First-principles data

compound	space group	functional	average volume per atom [Å³/atom]
TiZrCGe	P-6m2	rev-vdW-DF2	14.8